Calculated properties

When gaseous TiCl3(Me-amd)⁺ (doublet, cation of: trichloro(N,N'-dimethylacetamidinato)titanium) is calculated with ωB97X-D3(BJ), the smallest Cl–Ti–N bond angle is 88 °, the largest chlorine–titanium–nitrogen bond angle is 147 ° and the bond angle ∠(N–Ti–N) is 59 °.

We ran DFT-HSE06 on Tc on Ge's site in rutile GeO2 (P42/mnm) (charge 0, spin 3/2, about D2h symmetry, nucleus: Ge with 6 O at 1.86 to 1.91 Å, 3.46 Å from the atom with the most spin, mean of 4 alike) (remark: the isotropic part lacks core polarization) and found that its isotropic ⁷³Ge hyperfine constant is -1.65 MHz and its ⁷³Ge dipolar hyperfine constant T (A∥ = a_iso + 2T) is -0.14 MHz.

When oxygen vacancy in amorphous mixed Ga–Zn oxide, metal ratio Ga:Zn = 1:5 is calculated with DD-PBE0 (remark: a learned potential made the glass; not checked against measurements), the standard deviation over samples of the long-range migration barrier from the deepest site, charge +2 is 0.12 eV.

We ran PBEsol on r2SCAN geometries on one impact of a neutral 25 eV He atom on bare W(100) (incident along the normal, on a line that passes 1.45 Å from W at the top and 1.70 Å from W at the top, slab at 0 K, at the moment of the greatest force on the projectile) (remark: not checked against measurements; one trajectory, not a mean) and found that its potential energy relative to the slab at rest and the projectile at infinity is 18.71 eV.

We ran r2SCAN-D4/SMD//B3LYP-D4 on the aqueous cleavage of the Si-O bond of Si(CH2SiH3)(OH)2-OSiH3 (a cluster model of a low-k film or a silane's monolayer) by HF2⁻ (associative pathway, 3 additional explicit waters, etchant concentration 1 mol/L) (remark: this method missed its lab check; the change with temperature is unreliable) and found that its log10(k_Eyring/s⁻¹) per bond at 80 °C with 1 mol/L etchant is 3.6.

When the reactant adduct in the vapor-phase protolysis step Nb(NH2)2F3 + NH3 → Nb(NH2)3F2 + HF (2S+1 = 1) is calculated with PBE0-D3(BJ)//ωB97X-D3(BJ) (remark: not checked against measurements), the relative enthalpy at 298 K (vs. separated reactants) is -76.7 kJ mol⁻¹.

When random substitution of rhodium by tungsten in rhodium (Rh) (Fm-3m) (N_defects/N_sites = 12.0/100) is calculated with DFT-PBEsol, the typical W–W NN distance is 2.85 Å, the typical nearest-neighbor distance from W to Rh is 2.61 Å and the typical Rh–Rh NN distance is 2.65 Å.

We ran RPBE//r2SCAN+rVV10 on a neutral O atom on As's site in GaAs(111)B-2×2 free of foreign adsorbates (surface supercell of 1.66 nm²) (remark: r2SCAN+rVV10 missed its lab check; includes a rearrangement of the surface) and found that its surface segregation energy from the fifth atomic layer to a threefold site (negative if favourable) is -0.68 eV and its fifth-to-third atomic layer segregation energy ΔE_seg (negative when energetically favored) is -0.23 eV.